First-principles data

Compound & Symmetry & Functional & min. optical phonon freq. at Γ (imag. as negative) [cm⁻¹] & Lattice thermal conductivity (κ_xx + κ_yy + κ_zz)/3 at 300 K [W/m-K] & Directionally averaged lattice thermal conductivity at 300 K without isotope scattering [W/m-K] \\
\hline
VIrSi & F-43m, no. 216 & PBEsol & 255.8 & 45.46 & 46.07 \\